{"compound": "La2RhAs2", "space_group": "P6_3/mmc", "method": "r2SCAN+rVV10", "resistivity times mean free path along worst axis [×10⁻¹⁶ Ω m²]": 145}
{"compound": "SrPdGe3", "space_group": "I4mm", "method": "r²SCAN", "resistivity times mean free path along worst axis [×10⁻¹⁶ Ω m²]": 20.6}
{"compound": "Zr4Nb2Ge3C3", "space_group": "C2/c", "method": "r²SCAN", "resistivity times mean free path along worst axis [×10⁻¹⁶ Ω m²]": 29.0}
{"compound": "Ba2Au6InGa", "space_group": "C2/m", "method": "r²SCAN", "resistivity times mean free path along worst axis [×10⁻¹⁶ Ω m²]": 34.4}
{"compound": "Rh3AuGa2", "space_group": "P4/mmm", "method": "r²SCAN", "resistivity times mean free path along worst axis [×10⁻¹⁶ Ω m²]": 20.8}
{"compound": "SrLaAg2", "space_group": "Amm2", "method": "r²SCAN", "resistivity times mean free path along worst axis [×10⁻¹⁶ Ω m²]": 29.5}
{"compound": "SrPt2Ga4", "space_group": "Pnma", "method": "r²SCAN", "resistivity times mean free path along worst axis [×10⁻¹⁶ Ω m²]": 43.6}
{"compound": "La6P2TeSe3", "space_group": "C2/m", "method": "r2SCAN+rVV10", "resistivity times mean free path along worst axis [×10⁻¹⁶ Ω m²]": 35.5}
{"compound": "Ba2Ag5Ga4", "space_group": "C2/m", "method": "r²SCAN", "resistivity times mean free path along worst axis [×10⁻¹⁶ Ω m²]": 28.2}
{"compound": "TaFeRhPt", "space_group": "Pmmm", "method": "r²SCAN", "resistivity times mean free path along worst axis [×10⁻¹⁶ Ω m²]": 20.0, "spin polarisation of current [%]": -56}
{"compound": "ZrMnAl2", "space_group": "Cmcm", "method": "r²SCAN", "resistivity times mean free path along worst axis [×10⁻¹⁶ Ω m²]": 34.7, "spin polarisation of current [%]": 29}
{"compound": "La3IrIn3Sn2", "space_group": "P-62m", "method": "r²SCAN", "resistivity times mean free path along worst axis [×10⁻¹⁶ Ω m²]": 52.0}
{"compound": "Sc2MgHfAs4", "space_group": "P2/m", "method": "r²SCAN", "resistivity times mean free path along worst axis [×10⁻¹⁶ Ω m²]": 65.2}
{"compound": "Ni3Be2Si2", "space_group": "R3m", "method": "r²SCAN", "resistivity times mean free path along worst axis [×10⁻¹⁶ Ω m²]": 15.2}
{"compound": "Au3Zn2In2", "space_group": "C2/m", "method": "r²SCAN", "resistivity times mean free path along worst axis [×10⁻¹⁶ Ω m²]": 13.4}
{"compound": "V2Ir9Cu", "space_group": "P4/mmm", "method": "r²SCAN", "resistivity times mean free path along worst axis [×10⁻¹⁶ Ω m²]": 17.2}
{"compound": "HfPd8Ga2", "space_group": "C2/m", "method": "r²SCAN", "resistivity times mean free path along worst axis [×10⁻¹⁶ Ω m²]": 18.6}
{"compound": "Rb3AcTh2Te6", "space_group": "C2/m", "method": "r2SCAN+rVV10", "resistivity times mean free path along worst axis [×10⁻¹⁶ Ω m²]": 140}
{"compound": "NaHg6Tl", "space_group": "P4/mmm", "method": "r²SCAN", "resistivity times mean free path along worst axis [×10⁻¹⁶ Ω m²]": 21.5}
{"compound": "Sc2MgRh3", "space_group": "P4/mmm", "method": "r²SCAN", "resistivity times mean free path along worst axis [×10⁻¹⁶ Ω m²]": 17.2}
{"compound": "Mn2PuSe4", "space_group": "Cmcm", "method": "r²SCAN", "resistivity times mean free path along worst axis [×10⁻¹⁶ Ω m²]": 59.0, "spin polarisation of current [%]": 100}
{"compound": "LaPd2Zn4", "space_group": "P4_2/mnm", "method": "r²SCAN", "resistivity times mean free path along worst axis [×10⁻¹⁶ Ω m²]": 20.1}
{"compound": "TmNiGa", "space_group": "Pnma", "method": "r²SCAN", "resistivity times mean free path along worst axis [×10⁻¹⁶ Ω m²]": 27.0}
{"compound": "Ni2Pt5Cu2", "space_group": "C2/m", "method": "r²SCAN", "resistivity times mean free path along worst axis [×10⁻¹⁶ Ω m²]": 12.4, "spin polarisation of current [%]": 22}
{"compound": "Fe8Al2Si", "space_group": "C2/m", "method": "r²SCAN", "resistivity times mean free path along worst axis [×10⁻¹⁶ Ω m²]": 12.7, "spin polarisation of current [%]": 75}
{"compound": "CaRuIrGa2", "space_group": "P4/nmm", "method": "r²SCAN", "resistivity times mean free path along worst axis [×10⁻¹⁶ Ω m²]": 31.9, "spin polarisation of current [%]": 20}
{"compound": "YFe4Ni8", "space_group": "I4/mmm", "method": "r²SCAN", "resistivity times mean free path along worst axis [×10⁻¹⁶ Ω m²]": 13.3, "spin polarisation of current [%]": 59}
{"compound": "Ba2Zn2Ge", "space_group": "C2/m", "method": "r²SCAN", "resistivity times mean free path along worst axis [×10⁻¹⁶ Ω m²]": 79.9, "spin polarisation of current [%]": -20}
{"compound": "LaNiRhSbP", "space_group": "P4/nmm", "method": "r²SCAN", "resistivity times mean free path along worst axis [×10⁻¹⁶ Ω m²]": 26.7}
{"compound": "Sr3Mg5Zn6", "space_group": "Immm", "method": "r²SCAN", "resistivity times mean free path along worst axis [×10⁻¹⁶ Ω m²]": 26.1}
{"compound": "Mg6Pt5Au", "space_group": "Cmmm", "method": "r²SCAN", "resistivity times mean free path along worst axis [×10⁻¹⁶ Ω m²]": 15.1}
{"compound": "Ca3In2Ge4", "space_group": "C2/m", "method": "r²SCAN", "resistivity times mean free path along worst axis [×10⁻¹⁶ Ω m²]": 380}